Calculations on SrGeO3 (strontium germanate) (space group R32, rhombohedral) with MACE-MPA-0+D3(BJ) (machine-learned potential) yield an enthalpy of formation of -2.21 eV per atom.